Compound & Case & Functional & Calculated min. direct gap [eV] \\
\hline
platinum diselenide & sheet & LDA & 1.563 \\